DFT results

the study of doping limits (r²SCAN, against HSE06's band edges) predicts that diaspore (AlO(OH)) in No. 62 has a n-type doping limit below the conduction-band bottom of 3.52 eV and a p-type doping limit above the valence-band top of 1.00 eV. the study of doping limits (r²SCAN, against HSE06's band edges) predicts that alpha-B2O3 in No. 152 has a n-type doping limit below the conduction-band bottom of 1.61 eV and a p-type doping limit above the valence-band top of 1.03 eV. the study of doping limits (r²SCAN, against HSE06's band edges) predicts that orthorhombic perovskite YInO3 has a n-type doping limit below the conduction-band bottom of 0.51 eV. the study of doping limits (r²SCAN, against HSE06's band edges) predicts that β-K2SO4-type Ba2SiO4 has a n-type doping limit below the conduction-band bottom of 0.96 eV. the study of doping limits (r²SCAN+rVV10, against HSE06's band edges) predicts that tetragonal Ga2Te5 in No. 87 has a n-type doping limit below the conduction-band bottom of 0.294 eV and a p-type doping limit above the valence-band top of 0.11 eV. the study of doping limits (r²SCAN, against HSE06's band edges) gives tetragonal ZnBeSi2N4 in No. 82 a n-type doping limit below the conduction-band bottom of 0.57 eV, a p-type doping limit above the valence-band top of 2.01 eV and a higher doping limit of 2.01 eV. the study of doping limits (r²SCAN+rVV10, against HSE06's band edges) predicts that rhombohedral TlGe3SbTe5 in No. 160 has a n-type doping limit below the conduction-band bottom of 0.589 eV and a p-type doping limit above the valence-band top of -0.17 eV. the study of doping limits (r²SCAN+rVV10, against HSE06's band edges) predicts that tetragonal Zn2GeSiP4 in No. 82 has a n-type doping limit below the conduction-band bottom of 0.10 eV and a p-type doping limit above the valence-band top of -0.04 eV. the study of doping limits (r²SCAN+rVV10, against HSE06's band edges) gives TaRuSb in F-43m a n-type doping limit below the conduction-band bottom of -0.19 eV and a p-type doping limit above the valence-band top of -0.08 eV. the study of doping limits (r²SCAN+rVV10, against HSE06's band edges) predicts that orthorhombic Cd(SH)Br in No. 31 has a n-type doping limit below the conduction-band bottom of 0.60 eV. the study of doping limits (r²SCAN, against HSE06's band edges) gives monoclinic Cu2CdGeTeS3 in No. 8 a n-type doping limit below the conduction-band bottom of 0.448 eV and a p-type doping limit above the valence-band top of 0.14 eV. the study of doping limits (r²SCAN+rVV10, against HSE06's band edges) gives AgZn3InS5 in P1 a n-type doping limit below the conduction-band bottom of 0.89 eV, a p-type doping limit above the valence-band top of 0.75 eV and a higher doping limit of 0.89 eV. the study of doping limits (r²SCAN+rVV10, against HSE06's band edges) gives tetragonal BeSiSb2 in No. 122 a n-type doping limit below the conduction-band bottom of 0.28 eV and a p-type doping limit above the valence-band top of -0.24 eV. the study of doping limits (r²SCAN, against HSE06's band edges) predicts that MgCdTe2 in R3m has a n-type doping limit below the conduction-band bottom of -0.16 eV and a p-type doping limit above the valence-band top of 0.03 eV. the study of doping limits (r²SCAN, against HSE06's band edges) predicts that Ga7AlP8 in F-43m has a n-type doping limit below the conduction-band bottom of -0.17 eV and a p-type doping limit above the valence-band top of -0.44 eV. the study of doping limits (r²SCAN, against HSE06's band edges) predicts that scheelite-type ScVO4 has a n-type doping limit below the conduction-band bottom of 0.21 eV and a p-type doping limit above the valence-band top of 1.54 eV.